When interstitial oxygen near the interface between amorphous Al2O3 and the underlying amorphous InGaZnO4 (3.9 Å into the amorphous InGaZnO4 from interface 1, bonded to 1 Ga + 2 O at charge +2, bonded to 1 Ga + 2 In at charge -2) is calculated with TASK (remark: one site in one model; the glass itself may hold the carrier; its depth differs with its charge; the same calculation in HSE06 missed its lab check), the Et − Ev (+1/0), a-InGaZnO4 is 0.03 eV.

When the NH-decorated oxygen vacancy close to the a-SiO2/a-InGaZnO4 interface in model 2 (at a depth of 1.7 Å in amorphous SiO2 from interface 1) is calculated with DFT (r2SCAN) (remark: one site in one model; a metastable level in HSE06; the same calculation in HSE06 missed its lab check), the Et − Ev (+2/+1), a-InGaZnO4 is 0.22 eV.